DFT results

RuRh(001) surface (C2/m), 16.5 Å thin film
functional: r²SCAN
surface energy per unit area: 2.7 J/m2

ScAlN2(110) surface (P4/mmm), 8.6 Å thin film
functional: r²SCAN
remark: doubtful: it includes the strain energy of another functional's geometry
surface energy per unit area: 1.1 J/m2

WC-type NbN(11-20) surface (P-6m2), 8.9 Å thin film
functional: GGA-PBEsol
remark: doubtful: it includes the strain energy of another functional's geometry
surface energy per unit area: 3.2 J/m2

Mg3ZnIn2(010) surface (P-62m), 9.9 Å thin film
functional: GGA-PBE
surface energy per unit area: 0.5 J/m2

Ti2MoSi6(001) surface (C222), 12.9 Å thin film
functional: GGA-PBEsol
surface energy per unit area: 2.2 J/m2

NaCuO2(100) surface (C2/m), 11.5 Å thin film
functional: MACE-MPA-0 (machine-learned potential)
surface energy per unit area: 0.3 J/m2

Au3Ag (C2/m), (010) surface, 5.7 Å film
functional: EAM (force field)
surface energy per unit area: 1.1 J/m2

Ti4CN(100) surface (I-4m2), 8.3 Å thin film
functional: GGA-PBEsol
surface energy per unit area: 2.0 J/m2